First-principles data

Compound & Symmetry & System & Functional & Remark & Result \\
\hline
BaPd$_4$Ga$_6$ & P-6m2, hexagonal & - & r²SCAN & - & CIELAB a* − b* -12.9 \\
BaGe$_6$N$_8$ & Imm2, orthorhombic & - & r²SCAN & - & mass per unit volume 5.48 g/cm^3; decomposition energy (negative if stable) -31 meV per atom; cohesive energy of the solid 4.60 eV/atom \\
BiSc4Te3 & I4/mmm & - & r²SCAN, from the optical spectrum & - & ħω_p (Drude) 4.12 eV \\
barium yttrium oxide & Pnma, orthorhombic & temperature: 300, mass of: Ba, mass: 87.6 & Boltzmann equation in r²SCAN, with Ba's mass set to 87.6 & - & coherence fraction κ$_C$/(κ$_P$ + κ$_C$) at 300 K from r2SCAN BTE calculations with one element's mass modified 7.78 %; relative weight of four-phonon processes in the scattering of heat-conducting phonons at 300 K after changing the mass of one atomic species (r2SCAN Boltzmann transport) 5.1 %; mean free path above which phonons carry half of the heat at 300 K (Boltzmann transport equation, r²SCAN, altered mass for one element) 31.9 nm; κ$_{ph}$,a (300 K, r2SCAN BTE, modified mass for one atomic species) 4.51 W/mK; b-direction κ$_{ph}$ at 300 K from the Peierls–Boltzmann equation at the r²SCAN level, with one element assigned a different atomic mass 9.39 W/mK; c-axis lattice thermal conductivity at 300 K from the Boltzmann transport equation in r2SCAN with the atomic mass of one element altered 4.05 W/mK \\
stillwellite-type PrGeBO5 & P31 & - & HSE06 & 4f levels left out & theoretical VBM–CBM gap 6.06 eV \\
MgRh$_2$P & Pnma, orthorhombic & - & r²SCAN, quasi-harmonic to first order & - & direction-averaged linear expansion coefficient α$_L$(300 K) computed with the r2SCAN functional 11.5 ppm/°C; r²SCAN mean coefficient of linear thermal expansion (CLTE) between 300 and 1000 K 12.4 ppm/°C; thermodynamic Gruneisen parameter γ$_{th}$ at T = 300 K from the r2SCAN meta-GGA 2.02; constant-volume thermal pressure coefficient at 300 K from the r2SCAN functional 5.30 MPa/K \\
aluminium arsenite & R-3, rhombohedral & - & r²SCAN+rVV10 & - & mass per unit volume 4.04 g/cm^3; decomposition energy (negative if stable) 0 meV per atom; cohesive energy of the solid 5.39 eV/atom \\
Ba2SnSe2S2 & Ama2 & - & full matrix elements in PBEsol, on HSE06's bands & - & electron mobility calculated with full electron–phonon matrix elements 35 cm²/Vs; hole mobility μ$_h$ (full matrix elements) 14 cm²/Vs \\